DFT results

compound; space group; functional; mean bond length at the B site for 6-fold coordination [Å]
B1 C1 Nb1 Ta1 W2; P1; r²SCAN; 2.187